First-principles data

| Compound | Symmetry | System | Functional | Volume [Å³/atom] |
|---|---|---|---|---|
| In2Ga3As3Sb2 | #160 | -0.75% strain applied along the [0001] axis | PET-OMat-S+D3(BJ) (machine-learned potential) | 27.5 |
| ordered Hf0.75Zr0.25O2 | #115 | ε_biax = -2% in the (110) plane | MACE-MPA-0 (machine-learned potential) | 11.0 |
| ordered InSe0.5S0.5 | #8 | - | DFT-LDA | 23.3 |
| GaAl4PAs4 | Imm2 | - | r²SCAN-L | 22.3 |